First-principles data

At the SCAN level, ordered Hg₀.₅Zn₀.₅Te (space group No. 156) shows an atomic volume of 31.0 Å3/atom.